Simulation summary

DFT-PBEsol run on ScTaO₄ (scandium tantalum oxide) in Pnc2, no. 30 finished: static dielectric constant ε_0 = 26.1
SevenNet-0 (machine-learned potential) run on Sr₂LaNbO₆ (strontium lanthanum niobium oxide) in C2/m, no. 12 (remark: without LO-TO splitting) finished: top zone-centre optical mode = 710 cm-1
DFT-HSE06 run on SrLaTi2O6 in I-42m (remark: doubtful: it includes the strain energy of another functional's geometry) finished: heat of formation = -3.32 eV atom⁻¹
rSCAN run on As2 Cl2 S1 Se1 in Pm, no. 6 (remark: doubtful: it includes the strain energy of another functional's geometry) finished: ΔH_mix relative to AsSCl (P21/m) and AsSeCl (P21/m) = 2.738 meV/atom
DFT-HSE06 run on Cu2 Ga2 S1 Te3 in C2, no. 5 finished: unit cell dimension a = 12.95 angstrom, unit-cell edge length b = 5.909 angstrom, lattice parameter c = 5.876 angstrom, crystal density = 5.606 g/cm^3, average nearest-neighbour interatomic distance = 2.434 angstrom, conventional-cell β = 116.1 deg
DFT-PBEsol run on NaSrIrH₆ (sodium strontium iridium hydride) in F4̄3m, no. 216 finished: G_VRH = 25.06 GPa, isotropic Young's modulus in the Voigt–Reuss–Hill (VRH) scheme = 62.55 GPa, elastic stiffness constant C11 = 75.42 GPa, elastic stiffness constant C12 = 24.29 GPa, elastic stiffness constant C44 = 24.73 GPa
TM run on MoWB (molybdenum tungsten boride) in Cmcm, no. 63 finished: DOS near E_F (about ±0.2 eV) = 0.418 states/eV per atom
DFT-PBEsol run on C1 N3 Nb2 V2 in Pmm2, no. 25 finished: electrical resistivity at 300 K = 33.7 μΩ·cm